Simulation summary

We ran RPBE on r2SCAN+rVV10 geometries on a shorted capacitor of polar (Pca21) Hf0.5Zr0.5O2 (001) between O-ended IrO2(100) electrodes (8 cation planes thick, ordered alloy, rutile IrO2 strained to fit the film, abrupt single-domain model, polarization counted from cubic fluorite, with 1/2 O added and 1/2 H added for each outermost cation at its top interface, polarized away from the top interface) (remark: not checked against measurements; the reference film became distorted at an interface; includes any change in the interface's reconstruction) and found that its uncorrected OH incorporation energy at the interface, relative to the stoichiometric interface and to O<sub>2</sub> and H<sub>2</sub> at 0 K is -0.13 eV per OH added.
We ran PBEsol with a finer k-mesh on r2SCAN+rVV10 geometries on a shorted metal-ferroelectric-metal structure of Pca2_1 HfO<sub>2</sub>(111) with Ru(0001) as top and bottom electrodes (6 cation planes thick, hcp Ru strained to fit the film, abrupt single-domain model, polarization counted from cubic fluorite, with 1/2 O added and 1/2 H added for each outermost cation at its top interface, polarized away from the top interface) (remark: not checked against measurements; includes any change in the interface's reconstruction) and found that its uncorrected OH incorporation energy at the interface, relative to the stoichiometric interface and to O<sub>2</sub> and H<sub>2</sub> at 0 K is -2.74 eV per OH added.